Calculated properties

HSE predicts that a substitutional strontium impurity at the aluminum site in ordered In0.75Al0.25As (space group P-43m) (alloy with an ordered atomic arrangement) has a shortest Sr–As bond length, q = 0 of 2.92 Å, a distance of the Sr atom from the lattice site, charge 0 of 0.60 Å, a shortest Sr–As bond length, q = -1 of 2.90 Å and a distance of the Sr atom from the lattice site, charge -1 of 0.41 Å.